DFT results

crystal	system	functional	remark	result
amorphous In-Zn oxide (In:Zn = 1:1)	In atom (bonded to 5 O at 2.07 to 2.18 Å), defect-free, quenched sample 1	HSE06 on r2SCAN geometries	such values missed their lab check, which had only other elements; a learned potential made the glass	quadrupole coupling C_Q of ¹¹⁵In 96 MHz
rutile-phase TiO₂ with 1 substitutional Hf on the Ti sublattice per 8-formula-unit supercell	single-domain C2/m phase at 0 K, (110) thin film with 0% in-plane biaxial strain, axes as in undistorted rutile, a ≤ b, strain held fixed	GGA-PBEsol	the same calculation in r2SCAN+rVV10 missed its lab check; for one orientation of the dopants; undoped rutile TiO2 comes out much too soft	mean static permittivity 244; static permittivity normal to the film 242; static permittivity along a 206; static permittivity along b 206; static permittivity along c 319
Mo(CO)₆ on non-crystalline Si₃N₄ with surface densities of 4.3 NH₂ and 4.3 NH per nm²	molecular adsorption, coverage 0.86 nm⁻²	ωB97M-V//r2SCAN+rVV10	not checked against measurements; one small patch, and a learned potential made the glass; the surface is metastable, as it has a lower form; at best metastable, as a reacted form is lower in r2SCAN+rVV10	adsorption energy (negative if bound) -0.60 eV
α-cristobalite SiO₂(101) surface with 4.9 single silanol groups per nm²	band of the O-H stretch of weakly hydrogen-bonded OH bonded to Si (the higher in wavenumber of 2 such; 2 modes per cell) at the reacting site after the step O-H* + HfCl4 → O-HfCl3* + HCl, computational cell 1.6 nm² in area	GGA-PBEsol	the product may have lower forms	mean length of the stretching bonds 0.978 Å
reaction Ru(chd)* → Ru* + chd* on Ru(0001) precovered with 1.9 C6H6 per nm²	1.59 nm² cell, chd: 1,3-cyclohexadiene	r2SCAN+rVV10//rev-vdW-DF2	the same calculation in rev-vdW-DF2 missed its lab check on clean surfaces' barriers; the saddle is mainly another motion than the bond's breaking; the clean surface's cell may differ in width	energy of the transition state less that on the clean surface, both relative to the gas 2.38 eV
amorphous InGaZnO₄ generated with a cooling rate of 270 K/ps	Ga atom (bonded to 4 O; 3.24 Å from the defect) at an O vacancy holding two H (charge +2; as one H on metal and a hydroxyl; the missing O was bonded to 2 In and 2 Ga; nearest metals Ga at 1.8 Å, In at 2.0 Å, Ga at 2.4 Å, In at 2.6 Å and In at 3.7 Å)	LAK on r2SCAN geometries	such values missed their lab check; a learned potential made the glass	quadrupole coupling C_Q of ⁷¹Ga -11.3 MHz
the reaction Ru(CH3C(CH2)CH3)F4* → RuF4* + CH3C(CH2)CH3* on Al-terminated RuAl(100)	-	optB88-vdW//rev-vdW-DF2	the same calculation in rev-vdW-DF2 missed its lab check; only an estimate, as no saddle converged	activation barrier from the adsorbed reactant 0.86 eV
ferroelectric orthorhombic hafnium oxide	fluorine substitutional on oxygen next to a fluorine substitutional on oxygen, most favourable atomic arrangement for each defect charge	HSE	the pair may not be bound; not checked against measurements	change in formation energy at a hydrostatic volume change of -1.5% (charge +2, Fermi level at the valence band top) 29 meV; change in formation energy at a hydrostatic volume change of +1.5% (charge +2, Fermi level at the valence band top) -41 meV; change in formation energy at -2% biaxial strain in the (001) plane (charge +2, Fermi level at the valence band top) 99 meV; change in formation energy at +2% biaxial strain in the (001) plane (charge +2, Fermi level at the valence band top) -100 meV; change in formation energy at -1% strain under uniaxial stress along [100] (charge +2, Fermi level at the valence band top) 49 meV; change in formation energy at +1% strain under uniaxial stress along [100] (charge +2, Fermi level at the valence band top) -49 meV
Si(001)/SiO₂/Hf₀.₅Zr₀.₅O₂ stack	O atom (bonded to 2 Si at 1.65 to 1.66 Å with an angle of 145°; 1.7 Å from the defect's centre; 0.1 Å into the Si from the Si/SiO2 interface at the channel's upper face) at a Si dangling bond (backed by two Si and one O) (charge 0; spin moment 1 μB; 0.6 Å into the Si from the Si/SiO2 interface at the channel's upper face) in a stack	PBEsol ΔSCF on HSE06 geometries	atoms' shifts narrowly missed their lab check; one small model of the interface	initial-state part of the O 1s shift (relative to the same atom without the defect) 0.02 eV; final-state (screening) part of the O 1s shift (relative to the same atom without the defect) -0.14 eV
polar o-HfO₂ with 6.25% of the cations replaced by Y and 1.56% of the O sites left vacant as compensation	unstressed, disorder represented by a single Hf₃₀Y₂O₆₃ quasirandom cell	HSE	not checked against measurements	calculated band gap (counting any defect levels) 5.03 eV
amorphous multicomponent oxide with In, Ga and Zn cations in a mole ratio of 3:2:1	Zn atom (bonded to 4 O; 3.81 Å from the defect) at an O vacancy holding two H (charge 0; as two H on metals; the missing O was bonded to 2 In and 1 Zn; nearest metals In at 2.0 Å, Zn at 2.3 Å, In at 2.4 Å, Ga at 2.8 Å and Ga at 3.4 Å)	r²SCAN	not checked against measurements; a learned potential made the glass; with the core hole its sign may differ	initial-state Zn 1s binding-energy shift (relative to its element's mean in the defect-free film) 0.11 eV; initial-state Zn 1s binding-energy shift (relative to the same atom without the defect) 0.45 eV
IrCp(cod)/NH₃ thermal ALD process for Ir on Ir(211)	doses: 10 Pa for 2 s then 100 Pa for 10 s, with 5 s purges, cod: 1,5-cyclooctadiene	a mean-field microkinetic model on r2SCAN+rVV10//rev-vdW-DF2 (worse than guessing on published processes)	this model missed its lab check; every site acts as a step edge in the model; the model has no sink for the precursor's carbon, so any that stays limits growth; no sign that the precursor is stable	highest temperature of the ALD window (scanned from 50 to 400 °C) 400 °C